Simulation summary

Within r2SCAN+rVV10, a free-standing (101) film of 6 cation layers cut from polar orthorhombic (Pca21) ZrO2 (polar axis c, with 3 H2O taken up on each face and 1 × (H⁺ taken off on the positive face and H⁺ added on the negative face) per 37 Å² cell) (remark: not checked against measurements; sensitive to the arrangement of H) is found to have a difference in vacuum energy level, positively poled face minus negatively poled face of -0.33 eV.